Simulation summary

| compound | space group | method | remark | magnetic moment [μB per atom] |
|---|---|---|---|---|
| PbThF<sub>6</sub> | Pc, No. 7 | r²SCAN+rVV10 | - | 0.00 |
| Sc2GeCl2 | R-3m | rev-vdW-DF2 | - | 0.00 |
| caesium azide (CsN<sub>3</sub>) | P4/mmm, No. 123 | r²SCAN+rVV10 | - | 0.00 |
| Rb3Na2Y5O10 | P-1 | r²SCAN | - | 0.00 |
| Ho<sub>4</sub>Ni<sub>2</sub>InGe<sub>4</sub> | C2/m, No. 12 | r²SCAN | 4f moments left out | 0.00 |
| potassium manganese trichloride (KMnCl<sub>3</sub>) | Pnma, No. 62 | r²SCAN | - | 0.00 |
| TlGaTe2 | I4/mcm | HSEsol | - | 0.00 |
| MnRuRhGe | P4/nmm, No. 129 | r²SCAN | - | 1.02 |
| MoSI | F-43m | HSEsol | - | 0.00 |
| Ba2SrCa4Hg | P4/mmm | r²SCAN | - | 0.00 |
| NaCuV<sub>2</sub>O<sub>6</sub> | R-3, No. 148 | r²SCAN | - | 0.00 |
| Rb2CuSb | Cmcm | HSEsol | - | 0.00 |
| TlPbVO4 | Ama2 | r²SCAN | - | 0.00 |
| Na<sub>3</sub>Cr<sub>4</sub>O<sub>8</sub> | R3m, No. 160 | r²SCAN | the magnetic order is undecided | 0.33 |
| Tl<sub>2</sub>PoSe<sub>4</sub> | C2/m, No. 12 | r²SCAN+rVV10 | - | 0.00 |
| MgZrPt<sub>2</sub> | P4/mmm, No. 123 | r²SCAN | - | 0.00 |
| Mg<sub>2</sub>BeN<sub>2</sub> | P2<sub>1</sub>/c, No. 14 | r²SCAN | - | 0.00 |
| Hg<sub>3</sub>S<sub>2</sub> | C2/m, No. 12 | r²SCAN+rVV10 | - | 0.00 |
| caesium metaphosphate (CsPO<sub>3</sub>) | Pnma, No. 62 | r²SCAN | - | 0.00 |
| K<sub>2</sub>Zn<sub>2</sub>Te<sub>3</sub> | Amm2, No. 38 | r²SCAN | - | 0.00 |
| TlPdSb<sub>2</sub>O<sub>8</sub> | P-1, No. 2 | r²SCAN | - | 0.00 |
| Rb<sub>2</sub>Li<sub>3</sub>Mn<sub>3</sub>O<sub>8</sub> | C222, No. 21 | r²SCAN+U | - | 0.00 |
| Nb<sub>7</sub>Re<sub>3</sub>Ru<sub>2</sub>Ge<sub>6</sub> | P1, No. 1 | r²SCAN | - | 0.00 |
| KN(NH2) | C2/m | r²SCAN | - | 0.00 |
| V2Re | P-3m1 | r²SCAN | - | 0.00 |
| KMnHO | Pca2<sub>1</sub>, No. 29 | r²SCAN+rVV10 | - | 0.00 |
| MnI2·2H2O | C2/m | r²SCAN+rVV10 | - | 0.00 |
| NO3Cl | Cmc21 | r²SCAN+D4 | - | 0.00 |
| Pr2SiB5 | Cmmm | GGA-PBE | 4f moments left out | 0.00 |
| Sr<sub>2</sub>FeSbO<sub>6</sub> | P2<sub>1</sub>/m, No. 11 | r²SCAN+U | - | 0.00 |
| TlLuSCl<sub>2</sub> | Pnma, No. 62 | r²SCAN+rVV10 | - | 0.00 |
| SrFeSiO<sub>4</sub> | Cc, No. 9 | r²SCAN+U | - | 0.00 |